Calculations on the (10-11) surface of K3Nb3O6(BO3)2 in P-62m (ending in half a plane of NbO over K) with r²SCAN yield a height of occupied surface states above the valence-band maximum (VBM) of 0.27 eV and a mean in-plane tensile surface stress of 0.9 N/m.

Calculations on tin replacing indium in tetragonal AlInCu<sub>2</sub>Se<sub>4</sub> in I-42m with r²SCAN with HSE06 band edges yield a ZPL for capture of a valence-band hole (initial charge state 0) of 0.82 eV, a Franck-Condon shift d<sub>FC</sub> for capture of a hole by a center of charge 0 of 0.26 eV, an avg. phonon energy (h⁺ capture at q = 0) of 22 meV, a lower bound on the Huang–Rhys factor S for hole capture in charge state 0 of 12.1, a classical nonradiative hole-trapping barrier (defect charge 0 before capture) of 0.30 eV and a vertical emission energy for radiative hole capture by the 0 state of 0.56 eV.